Calculated properties

PET-MAD-S 1.6 (machine-learned potential) run on C40 CrSi2 in P6222, +0.75% biaxial strain in the (0001) plane finished: strain energy Es = 1.542 meV atom⁻¹, ⟨σ∥⟩ (tension positive) = 2.804 GPa
PET-OMat-S (machine-learned potential) run on La4Pb2O in I4/mmm, No. 139, uniaxial [100] strain of -3.6% finished: strain energy Es = 8.773 meV atom⁻¹, σ (uniaxial, tension positive) = -2.697 GPa
PET-OMat-S (machine-learned potential) run on Cr8InGa in P4/m, No. 83, [110]–[001] shear strain: +3% finished: strain energy Es = 3.129 meV atom⁻¹, tangential stress = 2.656 GPa
EAM (force field) run on Ti3Cu4 in I4/mmm, No. 139, uniaxial [110] strain of -0.75% (remark: doubtful: it relaxed to a cell whose proportions differ from the given one's by over 8%) finished: strain energy Es = 0.253 meV atom⁻¹, σ (uniaxial, tension positive) = -0.764 GPa
DFT (PBEsol) run on CuMoO4-III, under biaxial strain of -2% in the (001) plane (remark: doubtful) finished: strain energy Es = 6.836 meV atom⁻¹, ⟨σ∥⟩ (tension positive) = -4.506 GPa
PET-OMat-S (machine-learned potential) run on V2FeCo3 in C2, No. 5, under biaxial strain of +3% in the (001) plane finished: strain energy Es = 21.67 meV atom⁻¹, ⟨σ∥⟩ (tension positive) = 9.598 GPa
PET-OMat-S (machine-learned potential) run on RbTiBr3 in P63/mmc, No. 194, under biaxial strain of -2.4% in the (11-20) plane finished: strain energy Es = 3.259 meV atom⁻¹, ⟨σ∥⟩ (tension positive) = -0.637 GPa
r²SCAN+D3(BJ) run on BiSnPS6 in R3, No. 146, under biaxial strain of +3% in the (0001) plane, other dimensions fixed finished: strain energy Es = 17.25 meV atom⁻¹, ⟨σ∥⟩ (tension positive) = 4.032 GPa